Simulation summary

r2SCAN+rVV10 gives an interfacial Si dangling bond (O₂Si back-bonds) at the Si(001)/SiO2 interface, structural model 2 (0.9 Å into the amorphous SiO2 from interface 1, total charge 0, reaction: Si-Cl + H2O → Si-OH + HCl) (remark: one path at one site in one model; not checked against measurements) an energy of the initial state relative to the neutral passivated site alone and H2O in the gas of -0.44 eV, an energy of the transition state relative to the neutral passivated site alone and H2O in the gas of 0.97 eV and an energy of the final state relative to the neutral passivated site alone and H2O in the gas of -0.66 eV.
HISS predicts that a Ge dangling bond (backed by two O and one Ge) near the interface of GeO2 on Ge(001) (model 2) (1.1 Å into the amorphous GeO2 from interface 1, total charge 0, reaction: Ge-H + H2O → Ge-OH + H2) (remark: one path at one site in one model; an end point may not be fully relaxed; not checked against measurements) has an energy of the initial state relative to the neutral passivated site alone and H2O in the gas of 0.00 eV.